Simulation summary

| Crystal | Space group | Theory | Result |
|---|---|---|---|
| UCdNa2Te4 | P2/m | r²SCAN+rVV10 | separation of the two highest valence bands in the VBM spin channel 0.00 eV |
| NbLiNaCl6 | P-31c | r²SCAN+rVV10 | ⟨q_Bader⟩(Na) 0.89 e; ⟨q_Bader⟩(Li) 0.91 e; ⟨q_Bader⟩(Nb) 2.22 e; ⟨q_Bader⟩(Cl) -0.67 e |
| PtAgIO6 | P-31c | r2SCAN | number of 2p electrons per oxygen atom in filled states 4.8; DOS-weighted average of E − E_VBM over occupied O 2p states -4.06 eV |
| KY3F10 | Fm-3m | r2SCAN | electric field gradient Vzz at K 0.00 ×10²¹ V/m²; electric field gradient Vzz at Y 4.18 ×10²¹ V/m²; (Vxx − Vyy)/Vzz at the Y site 0.00 |
| CrFeF6 | R-3 | r²SCAN+U | μ0M 0.24 T |
| Sc2PS | R-3m | r2SCAN | modulus of rigidity 71.0 GPa; Young's modulus of elasticity 173 GPa; negative ratio of transverse to axial strain 0.22; calculated density 3.47 g cm⁻³; inverse volume compressibility 102 GPa; elastic anisotropy index Aᵁ 0.35 |
| Ag6CaSr | Pmm2 | r2SCAN | smallest silver–silver separation d_min 2.77 Å; first-neighbor distance r(Ca–Ag) 3.22 Å; first-neighbor distance r(Sr–Ag) 3.28 Å |
| Sr4GaAl3 | Pmm2 | r2SCAN | imaginary part of the interband dielectric function at 3 eV 6.3; imaginary part of the interband dielectric function at 5 eV 4.6 |
| SrNb2O11P2 | R-3m | r2SCAN | electron effective mass for density of states calculations 1.2 m_0; 300 K effective density of conduction-band states NC 3.4e+19 per cm³; energy distance from the lowest conduction band to the next 0.15 eV; hole eff. mass 2.9 m_0; m*_DOS,h 8.9 m_0; VB effective density of states at 300 K 6.6e+20 per cm³ |
| Pt2MgCuO6 | Cmmm | r2SCAN | hull distance 0.0 meV per atom; cohesive energy 4.57 eV per atom; calculated density 8.80 g cm⁻³; ΔEf with SOC -1.181 eV per atom |
| Ni3Fe | Pmmm | r2SCAN | number of 3d electrons per iron atom in filled states 6.6; Fe 3d-band center vs. EF (occupied states) -3.33 eV; number of 3d electrons per nickel atom in filled states 8.8; Ni 3d-band center vs. EF (occupied states) -2.35 eV |
| Na3LaU2Se6 | C2/m | r²SCAN+rVV10 | average Bader volume of Na 9.7 Å^3; average Bader volume of La 22.0 Å^3; average Bader volume of U 22.6 Å^3; average Bader volume of Se 38.1 Å^3 |